Calculated properties

1. ordered Hf₀.₅Zr₀.₅O₂ (Pc), V_O–La_Hf complex, polar orthorhombic phase, Hf and Zr in alternate (001) planes, charge +1, on the O site with 2 Hf at 2.04 to 2.13 Å and 1 Zr at 2.17 Å, atom: O with 2 Zr at 2.11 to 2.24 Å, 1 Hf at 2.15 Å and 1 La at 2.44 Å, 2.4 Å from the defect: r²SCAN O Bader charge q (ground state) -1.34 e, change in O Bader charge relative to the perfect crystal 0.00 e
2. amorphous SiO₂ with 4.1 OH groups/nm², surface O atom (bonded to Si, and to W of the adsorbate; 0.5 Å below the adsorbate-free surface's top heavy atom; one of 2 alike) beside the adsorbed product of the step O-H* + O-WCl5* → (O)2WCl4* + HCl (earlier: WCl6 binds at O-H and loses Cl as HCl), adsorbate coverage of 0.69 per nm²: r2SCAN on r2SCAN+rVV10 geometries (remark: one small patch, and a learned potential made the glass; the surface is metastable, as it has a lower form; the product may have lower forms) ground-state QTAIM charge of O -1.29 e, final-state partial charge on O from Bader analysis, including the charge of the core hole -0.81 e, range of initial-state O 1s core-level shifts among like atoms (max − min) 0.12 eV
3. zircon (ZrSiO₄), P_Si–N_O complex, charge state -2: r²SCAN q_Bader(O) for one atom 4.6 Å from the defect center -1.44 e
4. monoclinic ZrO2 (P21/c), Ge on Zr's site next to Ti on Zr's site, charge 0: r²SCAN q_Bader(O) for one atom 1.2 Å from the defect center -1.30 e, Bader charge of one O atom 2.1 Å from the defect center (lower value of the 2 types at that distance) -1.30 e, q_Bader(O) for one atom 2.1 Å from the defect center (higher of 2 distinct values at this distance) -1.24 e, q_Bader(O) for one atom 2.3 Å from the defect center -1.26 e, q_Bader(O) for one atom 2.7 Å from the defect center -1.33 e, ⟨q_Bader⟩ over 2 O atoms at 2.9 Å from the defect centre -1.33 e
5. cubic Y₂O₃, N_O–Al_Y complex, q = +3, 6-fold coordinated Y site, host Y–O bond lengths 2.25–2.33 Å: r²SCAN q_Bader(O) for one atom 2.0 Å from the defect center -0.98 e, q_Bader(O) for one atom 2.1 Å from the defect center -0.96 e, q_Bader(O) for one atom 2.3 Å from the defect center -1.57 e, q_Bader(O) for one atom 2.6 Å from the defect center -1.57 e, q_Bader(Y) for one atom 3.0 Å from the defect center 2.17 e, q_Bader(O) for one atom 3.0 Å from the defect center -1.56 e
6. monoclinic HfO2 (P21/c), F on O's site next to Zr on Hf's site, charge -1, on the O site with 3 Hf at 2.04 to 2.14 Å: r²SCAN q_Bader(O) for one atom 2.0 Å from the defect center -1.31 e, q_Bader(O) for one atom 2.2 Å from the defect center -1.30 e, ⟨q_Bader⟩ over 2 O atoms at 2.4 Å from the defect centre -1.36 e, q_Bader(Hf) for one atom 2.7 Å from the defect center 2.63 e, Bader charge of one O atom 3.1 Å from the defect center (lower value of the 2 types at that distance) -1.36 e, q_Bader(O) for one atom 3.1 Å from the defect center (higher of 2 distinct values at this distance) -1.30 e
7. m-HfO₂(010) with TiN(001) top and bottom electrodes, O atom (bonded to 1 Al at 1.84 Å and 2 Hf at 2.07 to 2.19 Å; bonded to the added Al; 2.2 Å into the monoclinic HfO2(010) from the electrode's outer plane) at Al on Ti's site (0.4 Å outside the electrode's outer plane) in a stack: r²SCAN (remark: one small model of the interface; the stack has a lower, rebuilt form) ground-state QTAIM charge of O -1.47 e, electron gain on the core-hole atom in bands within about 1 eV of the Fermi level 0.00
8. cubic Sc₂O₃, V_Sc–F_O complex, charge -2, on the Sc site with 6 O at 2.12 Å, atom: O with 3 Sc at 1.97 to 2.08 Å, 2.4 Å from the defect: r²SCAN O Bader charge q (ground state) -1.31 e, change in O Bader charge relative to the perfect crystal 0.07 e